Within LDA (VWN), CaAg2In (space group Fm-3m, cubic) (fixed YAg2In cell) is found to have a density of states within about 0.2 eV of the Fermi level of 0.432 states/eV per atom.
Within PBEsol, NaSe3 (space group Imm2) is found to have a density of states within about 0.2 eV of the Fermi level of 0.306 states/eV per atom, a mean Fermi velocity of 5.452 10⁵ m/s, a shear modulus (Hill average) of 7.33 GPa, a Young's modulus (Hill average) of 19.57 GPa, a Poisson's ratio (Hill average) of 0.336 and a longitudinal speed of sound in a polycrystal of 2.609 km/s.